| Crystal | Case | Theory | Remark | ¹⁷O C_Q [MHz] |
|---|---|---|---|---|
| amorphous InGaZnO4 (cooled at 3 K/ps) | O atom (bonded to 2 In and 2 Zn; 3.80 Å from the defect) at an O vacancy (charge 0; the missing O was bonded to 3 In; nearest metals In at 1.7 Å, In at 2.1 Å, In at 2.4 Å, Ga at 2.9 Å and Ga at 3.5 Å) | HSE06 on r2SCAN geometries | such values missed their lab check; a learned potential made the glass | -1.60 |